Computed values

Ba₂Ge₂S₃Se₃ (space group C2/m) | rev-vdW-DF2 | V/N: 24.7 A^3/atom
CoCu (space group Pm3̄m) | PET-OMat-S (machine-learned potential) | V/N: 11.3 A^3/atom